| Compound | Space group | Method | DOS at E_F with SOC [per eV per atom] |
|---|---|---|---|
| TlAg2MnCl6 | P1, no. 1 | r²SCAN+U+rVV10 | 0.19 |